Simulation summary

Ti$_5$Ru$_4$Zn (space group P4/mmm) was studied in LDA, where its density of states within about 0.2 eV of the Fermi level equals 0.288 states/eV per atom.
Within WC, Tl$_2$PdCuF$_6$ (space group I4/mmm) is found to have a density of states within about 0.4 eV of the Fermi level of 0.297 states/eV per atom.